Calculated properties

Formula & System & Functional & Remark & Result \\
\hline
β-Si$_{3}$N$_{4}$(0001) with surface group densities of 6.0 nm⁻² (OH) and 6.0 nm⁻² (NH) & reaction O-H* + MoOF4 → O-MoOF3* + HF, in-plane cell area 1.50 nm² & r2SCAN+rVV10 & this method missed its lab check on barriers; from a constrained structure, not a true saddle; includes a surface proton's move; the slab has a lower form & E$_{a}$ from the adsorbed state 1.16 eV \\
AlN(10-10) with NH$_{2}$ on every surface Al and H on every surface N, one per atom & reaction N-H* + N-AlCl2* → (N)2AlCl* + HCl (later ligand exchange; following N-H* + AlCl3 → N-AlCl2* + HCl; the grafted Al is bonded to one N and two NH2 of the surface), in-plane supercell area 0.93 nm² & RPBE//r2SCAN+rVV10 & r2SCAN+rVV10 missed its lab check on barriers; may be largely strain; other bonds change too; the saddle may be that of another motion & activation energy 1.70 eV; E$_{b}$,rev referenced to the adsorbed products 0.36 eV; overall energy barrier including desorption (largest rise from any state to a later one) 2.25 eV \\
otherwise clean Si(001)-(2×1) with one subsurface P atom directly below the reaction site & reaction SiH3* → SiH2* + H* (decomposition of an adsorbed fragment; the group's H moves to a surface Si atom that is three or more bonds from its site, and its Si atom bonds to a surface Si atom that is two bonds from its site) at the two atoms of one dimer (Si-SiH3 and Si-H), in-plane supercell area 2.36 nm² & r2SCAN+rVV10 & this method missed its lab check on barriers; a bare dimer is flat rather than buckled in some state; a lower path may exist; its electronic state is in doubt & activation energy 0.86 eV; activation energy of the reverse reaction 1.83 eV \\
clean strained Si(001)-(2×1), ε$_{∥}$ = −1.5% & reaction Si2H6(g) → SiH3* + SiH3* (dissociative adsorption; the two halves go to facing atoms of two dimer rows) at whichever two nearby dimer atoms give the lowest path (bare Si and bare Si), in-plane supercell area 2.29 nm² & r2SCAN+rVV10 & this method missed its lab check on barriers; a state with two lone dangling bonds may have a lower, spin-polarized form & activation barrier from the adsorbed state 0.52 eV; ΔE$_{TS}$ with reactants at infinite separation as reference -0.11 eV; activation energy of the reverse reaction 2.06 eV; max(E$_{j}$ − E$_{i}$) over all states i and later states j of the reaction path 0.52 eV \\